We ran optB86b-vdW on Ga<sub>2</sub>Al<sub>3</sub>InN<sub>6</sub> [Cm] (remark: doubtful: it includes the strain energy of another functional's geometry) and found that its alloy formation enthalpy from the Cm parent compounds InGa<sub>5</sub>N<sub>6</sub> and InAl<sub>5</sub>N<sub>6</sub> is -1.218 meV per atom.
We ran optB86b-vdW on GaAl<sub>4</sub>InN<sub>6</sub> [Cm] (remark: doubtful: it includes the strain energy of another functional's geometry) and found that its alloy formation enthalpy from the Cm parent compounds InGa<sub>5</sub>N<sub>6</sub> and InAl<sub>5</sub>N<sub>6</sub> is -5.412 meV per atom.